| Compound | Symmetry | Case | Theory | Remark | Result |
|---|---|---|---|---|---|
| amorphous Al2O3 on amorphous InGaZnO4 | - | Al atom (bonded to 3 O at 1.68 to 1.74 Å and 1 S at 2.21 Å; bonded to the added S; 2.2 Å into the amorphous Al2O3 from the interface) at an O vacancy with added S (charge 0; 0.3 Å into the amorphous Al2O3 from the interface) in a stack | PBEsol ΔSCF on HSE06 geometries | atoms' shifts narrowly missed their lab check; one small model of the interface; includes a wider rearrangement of the stack; the frozen core made Al's shifts 12% off in test molecules | Al 2p core-level shift with respect to the mean binding energy in the interior of a-Al₂O₃ without the defect -0.25 eV; initial-state contribution to the Al 2p core-level shift relative to the mean line position inside defect-free amorphous Al₂O₃ 0.00 eV; final-state contribution to the Al 2p core-level shift relative to the mean line inside defect-free amorphous Al₂O₃ -0.25 eV |
| titanium disilicide | Fddd, orthorhombic | randomly distributed substitutional Zr on Ti sites, 24.8 per 100 lattice sites, or 74% of the Ti sites, atoms at rest, averaged over directions | r²SCAN + Kubo-Greenwood on PBEsol geometries | over 15% unsure, as the sampled cells differ; the extrapolation to zero broadening is over 20% unsure; unreliable and perhaps mostly an artifact, as the method gives even the perfect crystal a sizable resistivity | residual electrical resistivity 3.9 uOhm cm; ratio of residual resistivity ρ_0 to defect content 0.16 μΩ cm per % of sites |